r2SCAN+U gives CuCdGe<sub>2</sub>O<sub>6</sub> (space group C2/c) a net magnetic moment of 0.10 μB per atom.
r2SCAN+U shifted to the HSE06 gap predicts that Y<sub>2</sub>NiAlO<sub>6</sub> (space group P2<sub>1</sub>/c) has a refractive index at long wavelengths of 2.18, an electronic permittivity of 4.77, a refractive index at 589 nm of 2.35, a birefringence at long wavelengths of 0.171, a birefringence at 589 nm of 0.231 and an onset of direct absorption at 1 per μm of 2.45 eV.